{"compound": "CsTiNbO5", "space_group": "Pnma", "method": "r²SCAN+rVV10", "total magnetic moment per atom [μ_B/atom]": 0.0}